DFT-r2SCAN run on orthorhombic TiIr intermetallic (space group #62) finished: total EPC strength λ = 0.874, electronic mean free path ℓ at 300 K = 2.480 nm
DFT-r2SCAN run on TiNbMg (space group Imm2) finished: total EPC strength λ = 0.347, electronic mean free path ℓ at 300 K = 6.338 nm
DFT-PBEsol run on hexagonal V4ZnAlC2 (vanadium zinc aluminum carbide) (space group #187), cell parameters taken from V4AuAlC2 (remark: doubtful: the k-mesh, or the interpolation on it, may be too coarse) finished: total EPC strength λ = 0.433
DFT-r2SCAN run on cubic Pt7Al intermetallic (space group #225), cell parameters taken from Ir7Al finished: total EPC strength λ = 0.390, electronic mean free path ℓ at 300 K = 6.426 nm
DFT-r2SCAN run on NbWAl (space group Fmm2) finished: total EPC strength λ = 0.323, electronic mean free path ℓ at 300 K = 6.750 nm
DFT-r2SCAN run on PtAl7 (space group P-1) finished: total EPC strength λ = 0.452, electronic mean free path ℓ at 300 K = 10.43 nm
DFT-r2SCAN run on cubic Ir7Cu intermetallic (space group #225), cell parameters taken from Pt7Cu finished: total EPC strength λ = 0.830, electronic mean free path ℓ at 300 K = 2.770 nm
DFT-r2SCAN run on Sr2CuGa3 (space group Pmm2) finished: total EPC strength λ = 0.465, electronic mean free path ℓ at 300 K = 5.418 nm
DFT-r2SCAN run on orthorhombic Ti2Hf2CN3 (space group #47), cell parameters taken from Hf2Zr2CN3 finished: total EPC strength λ = 0.674, electronic mean free path ℓ at 300 K = 3.683 nm
DFT-PBEsol run on monoclinic W3TiN4 (tungsten titanium nitride) (space group #6) (remark: doubtful) finished: total EPC strength λ = 0.292, electronic mean free path ℓ at 300 K = 4.846 nm
DFT-r2SCAN run on AgPtSb (space group F-43m) (remark: doubtful: two programs disagree under PBEsol) finished: total EPC strength λ = 1.119
DFT-r2SCAN run on HfNbNi (space group Ima2) finished: total EPC strength λ = 0.672, electronic mean free path ℓ at 300 K = 2.135 nm
DFT-r2SCAN run on monoclinic VTa2GeSi5 (space group #5) finished: total EPC strength λ = 0.395, electronic mean free path ℓ at 300 K = 6.209 nm
DFT-r2SCAN run on cubic PdCu4In intermetallic (space group #216) finished: total EPC strength λ = 0.353, electronic mean free path ℓ at 300 K = 10.25 nm
DFT-r2SCAN run on L12 Au3Ni finished: total EPC strength λ = 0.167, electronic mean free path ℓ at 300 K = 17.89 nm
DFT-PBEsol run on orthorhombic Ta2WMoAs4 (tantalum tungsten molybdenum arsenide) (space group #38), cell parameters taken from Ta2WMoP4 finished: total EPC strength λ = 0.188, electronic mean free path ℓ at 300 K = 12.55 nm
DFT-r2SCAN run on Mo3Sn (space group Pm-3n), on the lattice of Mo3Al finished: total EPC strength λ = 0.397, electronic mean free path ℓ at 300 K = 7.591 nm
DFT-r2SCAN run on orthorhombic Nb2NiSi2 (niobium nickel silicide) (space group #71) finished: total EPC strength λ = 0.167, electronic mean free path ℓ at 300 K = 12.56 nm
DFT-r2SCAN run on orthorhombic TaVSn intermetallic (space group #74), cell parameters taken from TaVAl finished: total EPC strength λ = 0.474, electronic mean free path ℓ at 300 K = 3.438 nm
DFT-PBEsol run on WP2 (space group C2/m) finished: total EPC strength λ = 0.331, electronic mean free path ℓ at 300 K = 6.268 nm
DFT-PBEsol run on ScAuZnIn (space group F-43m) (remark: doubtful: two programs disagree under PBEsol) finished: total EPC strength λ = 0.394
DFT-r2SCAN run on orthorhombic NbNiSi (niobium nickel silicide) (space group #74) finished: total EPC strength λ = 0.243, electronic mean free path ℓ at 300 K = 6.587 nm
DFT-r2SCAN run on V6CN5 (space group Amm2) finished: total EPC strength λ = 0.191, electronic mean free path ℓ at 300 K = 13.43 nm